CH2CCHNH2 adsorbed on Al/Cu-terminated θ-CuAl2(101) was studied in rev-vdW-DF2 (remark: this method missed its lab check), where its adsorption energy (negative if bound) equals -2.20 eV and its formation energy (against CH4(g), NH3(g) and H2(g)) equals 3.20 eV.
The band of the O-H stretch of weakly hydrogen-bonded OH bonded to two Hf (one mode per cell) at the reacting site after the step O-H* + SiH3(NSi2H6) → O-SiH3* + disilazane on hydroxylated m-HfO2(-111) with 2.3 terminal and 2.3 bridging OH groups per nm² (1.3 nm² surface cell) was studied in PBEsol (remark: not checked against measurements; the product may have lower forms), where its infrared intensity (per cell, field normal to the surface) equals 14 km/mol.